{"compound": "NaCo2TeO6", "space_group": "R3", "method": "r2SCAN+U", "calculated smallest direct band-gap energy Eg,dir [eV]": 2.81, "calculated band-gap energy (incl. SOC) [eV]": 2.74}